Computed values

DFT (r2SCAN) gives triclinic potassium tribromide (space group P1̄) (remark: doubtful: it includes the strain energy of another functional's geometry) a formation enthalpy of -1.14 eV atom⁻¹.